Calculated properties

compound & space group & case & theory & result \\
\hline
RbIF & - & (101) film, about 8 Å thick (on the ordered crystal's own axes), with Cs for the outermost Rb & optB88-vdW & ionization energy 3.92 eV \\
trigonal La3Cu8Zn & P3m1, trigonal & neutral V_La (next to 12 Cu and 4 La), 36-atom supercell & PBEsol & average DOS within approximately ±0.4 eV of the Fermi level 0.558 states/eV per atom \\